[r2SCAN+rVV10] Ge5Te4Se (C2/m), (11-1) surface, ending in half a plane of Ge over Te and, on the other side, ending in half a plane of Ge over Te, Ge and Se: mean tensile surface stress τ (in-plane average) = -0.3 N/m
[r2SCAN+U] BaYFe2O5 (103) surface (P4/mmm), 0.5 O (out of YO) termination above O, Ba and Fe and, on the other side, O termination above Fe, O, YO0.5 (out of YO) and O: mean tensile surface stress τ (in-plane average) = 1.3 N/m
[r2SCAN+rVV10] Li(O2)4 (011) surface (P2/m), O termination above O, O and Li and, on the other side, O termination above O, O, O, O and Li: mean tensile surface stress τ (in-plane average) = 0.1 N/m
[r2SCAN+rVV10] cubic perovskite CsGeBr3 (221) surface, GeBr2 termination above CsBr and, on the other side, CsBr termination above GeBr2: mean tensile surface stress τ (in-plane average) = -0.1 N/m
[r2SCAN+rVV10] GeNTe (001) surface (C2/m), N termination above N and, on the other side, Te termination above Ge: mean tensile surface stress τ (in-plane average) = -0.6 N/m
[r2SCAN meta-GGA] cubic perovskite LaCuO3 (221) surface, Cu0.5O0.5 (out of CuO2) termination above half a plane of LaO, CuO1.5 (out of CuO2) and LaO and, on the other side, 0.5 O (out of CuO2) termination above half a plane of LaO, Cu0.5O1.5 (out of CuO2) and LaO: mean tensile surface stress τ (in-plane average) = 0.5 N/m
[r2SCAN meta-GGA] Ag3SeF8 (001) surface (C222), half a plane of Ag termination above 2 F and, on the other side, half a plane of Ag termination above AgF2: mean tensile surface stress τ (in-plane average) = 0.3 N/m
[r2SCAN meta-GGA] Cu3(AsF6)F6 (100) surface (Im-3m), 2 F termination above F and, on the other side, F termination above Cu3AsF8 (remark: The work function lies outside the usual range, so it may be wrong): mean tensile surface stress τ (in-plane average) = 1.4 N/m
[r2SCAN meta-GGA] Tl2PbCu(NO2)6 (Fmmm), (111) surface, ending in 3 O over 2 N and, on the other side, ending in Cu over 3 O: mean tensile surface stress τ (in-plane average) = 0.0 N/m
[r2SCAN meta-GGA] Ta3SiN4 (310) surface (Pm-3m), Ta2N2 termination above TaSiN2 and, on the other side, TaSiN2 termination above Ta2N2: mean tensile surface stress τ (in-plane average) = 4.7 N/m
[r2SCAN meta-GGA] TiTa3N4 (111) surface (Pm-3m), half a plane of N termination above TiTa3: mean tensile surface stress τ (in-plane average) = 1.9 N/m
[r2SCAN meta-GGA] Ba3CaO4 (100) surface (Amm2), Ba2O2 termination above BaCaO2 and, on the other side, BaCaO2 termination above Ba2O2: mean tensile surface stress τ (in-plane average) = 1.4 N/m
[r2SCAN meta-GGA] Ba2LaFe3O9 (01-11) surface (P-3m1), Fe3O5 (out of Fe3O6) termination above Ba2LaO3 and, on the other side, O (out of Fe3O6) termination above Ba2LaO3: mean tensile surface stress τ (in-plane average) = 0.2 N/m
[r2SCAN meta-GGA] MgGa5O8 (111) surface (F-43m), half a plane of Ga termination above Mg and, on the other side, half a plane of Ga termination above Ga and 3 O: mean tensile surface stress τ (in-plane average) = 2.8 N/m